Simulation summary

crystal, symmetry, method, result
CsTl2TmCl6, R3, r2SCAN+rVV10 shifted to the HSE06 gap, long-wavelength refractive index 1.80; high-frequency dielectric constant 3.23; real part of the complex refractive index at 589 nm 1.84; birefringence in the long-wavelength limit 0.026; 589 nm birefringence 0.029; constringence 29
V6W2Al, C2/m, r²SCAN, mean atoms-in-molecules (AIM) basin volume for V 12.0 Å3; mean atoms-in-molecules (AIM) basin volume for W 21.5 Å3; mean atoms-in-molecules (AIM) basin volume for Al 11.7 Å3